compound, system, theory, remark, theoretical mean energy of the second-lowest majority-spin Mn d level in the gap (above the valence band edge) [eV], theoretical bottom of the second-lowest majority-spin Mn d level in the gap (above the valence band edge) [eV], theoretical top of the second-lowest majority-spin Mn d level in the gap (above the valence band edge) [eV], filling of the second-lowest majority-spin Mn d level in the gap [%], share on Mn of the second-lowest majority-spin Mn d level in the gap [%]
3C-SiC (F-43m) with Mn on 3.12% of the C sites (1.5×10²¹ cm⁻³), "periodic array of neutral dopants, at the undoped r2SCAN lattice, site symmetry m, no spin-orbit coupling", LAK on r2SCAN geometries, "not checked against measurements; another form is close in energy, and other methods may prefer it; the valence band edge is ill-defined", 0.99, 0.93, 1.07, 100, 75